| formula | symmetry | case | method | remark | ¹³⁹La Fermi contact hyperfine coupling [MHz] | anisotropic ¹³⁹La hyperfine coupling constant b (A∥ = a + 2b) [MHz] |
|---|---|---|---|---|---|---|
| hexagonal La2O3 | P-3m1 | Hf on La's site next to N on O's site, charge +1, spin 1/2, on the O site with 6 La at a mean 2.73 Å, about C1 symmetry, nucleus: La with 6 O at 2.36 to 2.77 Å and 1 N at 2.65 Å, 2.65 Å from the atom with the most spin | DD-PBE0 on HSE06 geometries | this charge is never the stable one; the isotropic part lacks core polarization | 140 | 40.4 |